First-principles data

GGA-PBEsol predicts that Cu3NbS3Se [R3m] has an electron effective mass m* of 1.16 m_e. r2SCAN meta-GGA predicts that Ni6AlTe2 [I4mm] (-1.5% uniaxial strain along [001]) has a calculated VBM–CBM gap of 0.00 eV. rev-vdW-DF2 gives Sr2SBr2 [R-3m] (remark: without LO-TO splitting) a highest phonon wavenumber at q = 0 (without LO–TO splitting) of 228 cm-1. GGA-PBEsol gives HfZrTaO6 [Cmcm] a mean density of states in a window of roughly ±0.4 eV centred on E_F of 0.545 states/eV per atom and a ΔE vs. I4mm order of 9.195 meV/atom. r2SCAN+rVV10 gives ZrSnPt2Se8 [P1] (+2% biaxial strain in the (001) plane, other dimensions held) a mean nearest-neighbor separation of 2.562 angstrom, a shortest Zr–neighbor distance in the first coordination shell of 2.608 angstrom and a maximum distance from Zr to its first-shell neighbors of 2.804 angstrom. GGA-PBEsol predicts that Sn3PtS7Te [R3m] (+3% uniaxial strain along [0001]) (remark: doubtful) has an electron effective mass m* of 0.96 m_e. GAM predicts that Sr2CuO2ClBr [I4mm] has an atomic volume of 20.4 A^3/atom. GGA-PBEsol predicts that VPdCoNi [Pmmm] has a v_t (polycrystal) of 3.571 km s⁻¹ and a Debye temperature from elastic constants of 520.8 K. GGA-PBEsol gives Cu2PbSeS2 [Cc] (on the lattice of Cu2GeSeS2) a mean nearest-neighbor separation of 2.235 angstrom and an average distance from the Pb site to its 4 nearest neighbors of 2.560 angstrom. MACE-MPA-0 (machine-learned potential) predicts that Ta8In [I4/mmm] has an atomic volume of 18.6 A^3/atom. r2SCAN+D4+SOC predicts that LiSb3O4Br2 [Amm2] (+1% biaxial strain in the (100) plane) has an atomic volume of 17.6 A^3/atom. r2SCAN meta-GGA gives ScNi2Pt2Au [Imm2] (+2.4% biaxial strain in the (001) plane, other dimensions held) a calculated VBM–CBM gap of 0.00 eV. r2SCAN meta-GGA predicts that Cr4NiGaC2 [P-6m2] (+0.75% uniaxial strain along [11-20]) has an average transverse strain of -0.190 %. GGA-PBEsol gives Mn3ZnGe2 [P6/mmm] an atomic volume of 14.4 A^3/atom. GGA-PBEsol predicts that ZrAgAl [P-62m] has a mean density of states in a window of roughly ±0.2 eV centred on E_F of 0.419 states/eV per atom, a shear modulus (VRH average) of 55.90 GPa, an isotropic Young's modulus in the Voigt–Reuss–Hill (VRH) scheme of 145.8 GPa, an elastic stiffness c11 of 186.4 GPa, an elastic stiffness c12 of 82.50 GPa and an elastic stiffness c13 of 101.6 GPa. GGA-PBEsol gives Ta3RhFe2Al3 [P-62m] (remark: without LO-TO splitting) a highest phonon wavenumber at q = 0 (without LO–TO splitting) of 391 cm-1. PET-OMat-S (machine-learned potential) predicts that AuPbSb [F-43m] has an incompressibility of 56 GPa. DFT-LDA predicts that Cr2NiPt5 [I4/mmm] has a net magnetic moment μ of 0.64 μB/atom. GGA-PBEsol predicts that KAlSe2 [I4/mcm] (+1.2% biaxial strain in the (001) plane) (remark: doubtful) has a hole conductivity effective mass (directional harmonic mean) of 0.782 m_e. MACE-MPA-0 (machine-learned potential) predicts that OsNi12Ga3 [P4/mmm] has an incompressibility of 188 GPa. GGA-PBEsol predicts that AgTeS2 [Pmn21] (at 4 GPa) has an atomic volume of 20.9 A^3/atom. HSE06 hybrid DFT predicts that Cr2O3 (chromia) [Immm] (spins parallel) has a calculated VBM–CBM gap of 2.69 eV. When Cr2O3 (R-3c) is measured, the band gap is 3.3 eV (mostly optical). HSE06 hybrid DFT predicts that CdCoF5 [Immm] (spins alternating (110) planes) has a calculated VBM–CBM gap of 3.98 eV. r2SCAN meta-GGA predicts that AgZnGaS3 [Cm] (+2% biaxial strain in the (001) plane) (remark: doubtful) has a hole conductivity effective mass (directional harmonic mean) of 1.265 m_e.